Calculations on oxygen vacancy in amorphous In–Ga–Zn–O (In:Ga:Zn = 3:1:1) with HISS (remark: a learned potential made the glass; not checked against measurements; some of its traps are shallow in r2SCAN, and may ionise in a larger cell) yield a standard deviation over samples of the +2/0 transition level, between each charge's most stable site of 0.25 eV.
Calculations on interstitial H in amorphous In-Zn-O with an In/Zn atomic ratio of 1/1 with HSE06 (remark: a learned potential made the glass; not checked against measurements; the RPA puts such levels lower in energy) yield a standard deviation σ over samples of the transition energy level ε(+1/-1), based on the energetically preferred site of each charge state, with q = -1 limited to hydride geometries of 0.13 eV.
With r²SCAN, we obtain for H_i defect in amorphous In-Ga-Zn oxide, cation ratio In:Ga:Zn = 5:1:6 (remark: a learned potential made the glass; not checked against measurements; the RPA puts such levels lower in energy) a standard deviation σ over samples of the transition energy level ε(+1/-1), based on the energetically preferred site of each charge state, with q = -1 limited to hydride geometries of 0.11 eV.
Calculations on H_i defect in amorphous In-Ga-Zn oxide, cation ratio In:Ga:Zn = 1:1:2 with DD-PBE0 (remark: a learned potential made the glass; not checked against measurements) yield a standard deviation σ over samples of the transition energy level ε(+1/-1), based on the energetically preferred site of each charge state, with q = -1 limited to hydride geometries of 0.13 eV.